Rh$_{3}$In$_{4}$ in R$\bar{3}$m, no. 166
functional: PET-OMAD-S (machine-learned potential)
min. optical phonon freq. at Γ (imag. as negative): 77.90 1/cm

VPd$_{5}$Cu$_{4}$ in P4/mmm, no. 123
functional: GGA-PBEsol
min. optical phonon freq. at Γ (imag. as negative): 71.73 1/cm

Ta$_{4}$FePt in P4/mcc, no. 124
functional: GGA-PBEsol
min. optical phonon freq. at Γ (imag. as negative): 80.52 1/cm

Mg$_{3}$Pd$_{2}$In in P4/mmm, no. 123
functional: MACE-MPA-0 (machine-learned potential)
min. optical phonon freq. at Γ (imag. as negative): 61.94 1/cm

Nb$_{5}$Mo$_{4}$Fe in P4/mmm, no. 123
functional: SevenNet-0 (machine-learned potential)
min. optical phonon freq. at Γ (imag. as negative): 40.89 1/cm

ScBi$_{2}$AlO$_{6}$ in P2$_{1}$/c, no. 14
functional: MACE-MPA-0 (machine-learned potential)
min. optical phonon freq. at Γ (imag. as negative): 19.25 1/cm

In$_{2}$Ga$_{6}$Se$_{7}$S in Cm, no. 8
functional: rVV10
min. optical phonon freq. at Γ (imag. as negative): 40.04 1/cm

HfMnO$_{4}$ in P2/c, no. 13
functional: CHGNet 0.3.0 (machine-learned potential)
remark: not the ground state
min. optical phonon freq. at Γ (imag. as negative): 93.07 1/cm

ScSbSe3 in R3m
functional: PET-OMAD-S+D3(BJ) (machine-learned potential)
min. optical phonon freq. at Γ (imag. as negative): 56.76 1/cm

Ga$_{2}$Al$_{3}$As$_{5}$ in Cm, no. 8
functional: PET-OMAD-S (machine-learned potential)
min. optical phonon freq. at Γ (imag. as negative): 66.00 1/cm

MnCoCdSi in P4mm, no. 99
functional: MACE-MPA-0 (machine-learned potential)
min. optical phonon freq. at Γ (imag. as negative): 99.77 1/cm

Hf$_{2}$PdSi$_{2}$ in C2/m, no. 12
functional: GGA-PBEsol
min. optical phonon freq. at Γ (imag. as negative): 91.93 1/cm